{"compound": "clean monoclinic ZrO₂(1̄11) surface", "system": "surface Zr atom (bonded to 6 O, and to Cl of the adsorbate; 0.9 Å below the adsorbate-free surface's top heavy atom) beside the adsorbed product of the step MoO2Cl2 → MoO2Cl* + Cl*, coverage 0.75 per nm²", "method": "PBEsol ΔSCF on r2SCAN+rVV10 geometries", "remark": "its lab check passed, but had no case like this; the product may have lower forms; less sure for a transition metal in a compound", "Zr 3d5/2 binding energy shift relative to the substrate peak [eV]": 0.35}
{"compound": "α-cristobalite SiO2(101) with 4.9 single silanols per nm²", "system": "Zr atom (bonded to 4 Cl, and to 2 O of the surface) of intact adsorbed ZrCl4, coverage 0.61 per nm²", "method": "r2SCAN ΔSCF on r2SCAN+rVV10 geometries", "remark": "not checked against measurements; less sure for a transition metal in a compound", "XPS chemical shift of Zr 3d5/2 vs. Zr bonded to 4 Cl in ZrCl₄(g) [eV]": -1.20, "ΔBE_initial(Zr 3d5/2) vs. Zr bonded to 4 Cl in ZrCl₄(g) [eV]": -0.48, "final-state contribution to the Zr 3d5/2 core-level shift relative to Zr bonded to 4 Cl in gas-phase ZrCl₄ [eV]": -0.72}